DFT results

TASK run on oxygen vacancy (V_O) close to the interface between amorphous SiO2 and amorphous InGaZnO4, 1.2 Å deep in the a-InGaZnO4 layer measured from interface 2, bonded to 3 In (remark: one site in one model; a metastable level in HSE06; the glass itself may hold the carrier; not converged with the cell's size; an unsure charge correction; the same calculation in HSE06 missed its lab check) finished: defect level (-1/-2) above EV of a-InGaZnO4 = 1.77 eV
HISS run on W_Ga-H complex near the a-Al2O3/a-InGaZnO4 interface, at a depth of 0.5 Å in amorphous InGaZnO4 from interface 1 (remark: one site in one model; one charge is only metastable; the glass itself may hold the carrier; the passivant doesn't stay bonded at the defect; includes a wider rearrangement of the stack; the same calculation in HSE06 missed its lab check) finished: defect level (+4/+3) above EV of a-InGaZnO4 = 4.15 eV, defect level (+4/+2) above EV of a-InGaZnO4 = 3.62 eV
r2SCAN run on an O vacancy with added 2 F near the interface of amorphous HfO2 on amorphous InGaZnO4, 0.0 Å into the amorphous HfO2 from interface 1 (remark: one site in one model; a metastable level in HSE06; includes a wider rearrangement of the stack; the same calculation in HSE06 missed its lab check) finished: defect level (+2/+1) above EV of a-InGaZnO4 = 0.97 eV, defect level (+1/0) above EV of a-InGaZnO4 = 0.84 eV